Simulation summary

Q: What does r²SCAN+rVV10 give for the reaction Zr* + 4 F* + 3 Ga(NMe2)3(g) → Zr vacancy + ZrF(NMe2)3(g) + 3 GaF(NMe2)2(g) at a top Zr atom (originally bonded to 6 F) on (-111) crystal plane of beta-phase ZrF4, as a surface (periodic surface cell, 1.80 nm² in area) (remark: this method missed its lab check on which materials etch)?
A: The energy change of the overall reaction per etched atom is 4.09 eV.

Task: estimate the transition-state theory on rev-vdW-DF2 on r²SCAN+rVV10 geometries result for one Si atom on free-standing graphene with a four-atom hole (one C and its three neighbours) (remark: not checked against measurements; bonds of the sheet break open; only between two bound sites, not for getting free; leaving the opening costs more; rough, by a factor of ten or more; no tunnelling).
Answer: log10 of the hopping rate in 1/s over the barrier through the sheet, from the landing position at 25 °C -3.4 and log10 of the hopping rate in 1/s over the barrier through the sheet, from the landing position at 400 °C 5.5

Q: What does r²SCAN give for a Zn atom (bonded to 5 O; 3.89 Å from the defect) at interstitial H (charge -1; as a hydroxyl; nearest metals Ga at 2.4 Å, Ga at 2.4 Å, Zn at 2.6 Å, Ga at 3.2 Å and Ga at 3.3 Å) in melt-quenched amorphous InGaZnO4 (quench rate 3 K/ps) (remark: such values missed their lab check; a learned potential made the glass; it may ionize in a larger cell; metals trap two of the electrons, and in HSE06 such forms are almost never as stable as charge +1)?
A: The C_Q (e²qQ/h) of ⁶⁷Zn is 18.2 MHz and the η (EFG) is 0.72.

Q: What does ωB97M-V/C-PCM//B3LYP-D4 give for the reaction HOCl + SiH(OH)2(SiH3) → HCl + SiH(OH)2(OSiH3) in aqueous solution (1 M undissociated species in pure water, implicit solvent only) (remark: checked against only a few measurements)?
A: The Gibbs free energy of reaction at 25 °C is -469.4 kJ mol⁻¹.

Q: What does HSE06 ΔSCF on r²SCAN geometries give for a Se–Sn defect pair (Se_As–Sn_Ga) in gallium(III) arsenide (GaAs) (charge 0, atom: Sn with 3 As at 2.68 to 2.69 Å and 1 Se at 3.17 Å, part of the defect) (remark: such values missed their lab check, which had only other elements; one k-point can split like atoms by about 0.3 eV)?
A: The Sn 3d XPS chemical shift vs. Sn on the Ga site (q = +1) is -1.33 eV.

Task: estimate the HSE06-D3(BJ) on r²SCAN+rVV10 geometries result for ZrSSe over PtSe2 (Se, Zr and S planes from the bottom up) at the AbC AcB/AbC BaC midpoint stacking (stacking sequence read from the bottom up, capital letters denote anions, lattice-matched by strain) (remark: not checked against measurements; sensitive to the layer spacing, which this method didn't relax).
Answer: energy measured from that of the AbC AcB stacking sequence 17.12 meV per unit cell

Task: estimate the r²SCAN result for Er on Pb's site in tetragonal PbTiO3 (space group P4mm).
Answer: N_unpaired (excluding 4f, q = +1) 0.0 and N_unpaired (excluding 4f, q = 0) 1

Q: What does r²SCAN+rVV10 give for wurtzite-structure ZnS with 41.7% of its cation sites occupied by Mg (relaxed lattice parameters and positions (zero stress), one Zn28Mg20S48 SQS, no configurational averaging)?
A: The mean Bader charge on Zn atoms is 0.97 e, the mean Bader charge on Mg atoms is 1.68 e and the mean Bader charge on S atoms is -1.27 e.

Task: estimate the DD-RSH-CAM result for substitutional In on the Al site (In_Al) in rhombohedral perovskite lanthanum aluminum oxide.
Answer: ZPL energy for electron capture by the +1 charge state 5.45 eV, lattice reorganization energy λ (e⁻ capture, initial q = +1) 1.34 eV, ⟨ħω⟩ (e⁻ capture, initial q = +1) 63 meV, Huang–Rhys factor S (lower bound, electron capture, q = +1) 21.4, classical electron capture barrier for charge state +1 3.15 eV and E_em (radiative e⁻ capture, initial charge +1) 4.11 eV

Task: estimate the r²SCAN result for Si on W's site in amorphous WSi2 (mean over sites) (remark: not checked against measurements; a learned potential made the glass; some hops differ from the host atom's; only 2 sites gave a value; sites were chosen for an easy hop of the host's atom).
Answer: binding energy of the solute–V_W pair at neighbouring sites (positive = bound) 0.15 eV and relative activation energy for vacancy hopping vs W (barrier difference less binding) -1.08 eV

Q: What does ωB97X-D3(BJ) give for the reactant complex of the gas-phase ligand exchange Al(CH3CH(CH3)O)(CH3)2 + Ga(CH3)3 → Al(CH3)3 + Ga(CH3CH(CH3)O)(CH3)2 (spin multiplicity 1)?
A: The ΔS(298 K, 1 bar) relative to separated reactants is -215.6 J/(mol K), the length of the extra aluminum-gallium bond connecting the two reaction partners is 2.56 Å, the MBO(Al–Ga) for the additional bond between reactants 1 and 2 is 0.24, the length of the extra carbon-gallium bond connecting the two reaction partners is 2.18 Å, the MBO(C–Ga) for the additional bond between reactants 1 and 2 is 0.54 and the sum of Hirshfeld charges on the atoms of the first reactant is -0.04 e.

Task: estimate the rev-vdW-DF2 result for CH3CHCHC adsorbed on Mo/Si-terminated tetragonal MoSi2(110) (remark: this method missed its lab check).
Answer: E_form using CH4 gas and H2 gas as references 2.82 eV

Task: estimate the r²SCAN on HSE06 geometries result for substitutional Pt on the Ti site (Pt_Ti) in tetragonal strontium titanium oxide (space group #140) (charge -1, spin 1/2, about C1 symmetry, nucleus: Ti with 6 O at 1.79 to 2.03 Å, 3.93 Å from the atom with the most spin) (remark: not checked against measurements; some of the distortion may be the host's own).
Answer: ⁴⁷Ti quadrupolar coupling constant -26.0 MHz

Task: estimate the LAK with a full core hole on r²SCAN geometries result for an O atom (of a hydroxyl; neighbours Ga at 1.96 Å (which has 5 O), In at 2.23 Å (6 O); H at 0.971 Å; 0.97 Å from the defect) at interstitial H (charge +1; as a hydroxyl; nearest metals Ga at 2.5 Å, Ga at 2.7 Å, Ga at 2.7 Å, In at 2.7 Å and Ga at 3.3 Å) in amorphous In-Ga oxide (In:Ga = 1:2) (1 eV broadening, energy scale calibrated to ZnO's measured peak) (remark: not checked against measurements; a learned potential made the glass).
Answer: O K-edge XANES peak height (absolute cross section, peak 1 of 3) 1.55 Mb, cross section at the 2nd of 3 maxima in the O K-edge NEXAFS 0.81 Mb and oxygen K-edge X-ray absorption cross section at peak 3 of 3 0.45 Mb

Task: estimate the DD-RSH-CAM result for substitutional Cu on the Al site (Cu_Al) in aluminium antimonide (AlSb) (remark: may be too deep; this method missed its lab check on levels).
Answer: PL FWHM (300 K, electron capture, initial charge -1) 0.20 eV

Q: What does DD-PBE0 on HSE06 geometries give for Sr on Zr's site next to a vacancy of O in monoclinic ZrO2 (space group P21/c) (charge +1, spin 1/2, on the O site with 3 Zr at a mean 2.09 Å, about C1 symmetry, nucleus: O with 3 Zr at 2.10 to 2.19 Å, 1 O at 2.24 Å and 1 Sr at 2.40 Å, 2.24 Å from the atom with the most spin) (remark: this charge is never the stable one)?
A: The ¹⁷O isotropic hyperfine coupling constant is -31.1 MHz, the anisotropic part b of the ¹⁷O hyperfine interaction (A∥ = a_iso + 2b) is -35.0 MHz, the quadrupolar coupling constant χ of oxygen-17 is -2.71 MHz and the integrated spin magnetization in the atom's Voronoi volume is 0.207 electrons.